{"compound": "AgCl8Na2Sb", "space_group": "P2/m", "method": "r2SCAN+rVV10", "mean atoms-in-molecules (AIM) basin volume for Na [Å^3]": 9.7, "mean atoms-in-molecules (AIM) basin volume for Ag [Å^3]": 23.0, "mean atoms-in-molecules (AIM) basin volume for Sb [Å^3]": 12.4, "mean atoms-in-molecules (AIM) basin volume for Cl [Å^3]": 32.3}
{"compound": "(C3H6O)(Br2)", "space_group": "C2/c", "method": "r2SCAN+rVV10", "mean atoms-in-molecules (AIM) basin volume for C [Å^3]": 9.0, "mean atoms-in-molecules (AIM) basin volume for H [Å^3]": 6.7, "mean atoms-in-molecules (AIM) basin volume for O [Å^3]": 15.9, "mean atoms-in-molecules (AIM) basin volume for Br [Å^3]": 34.7}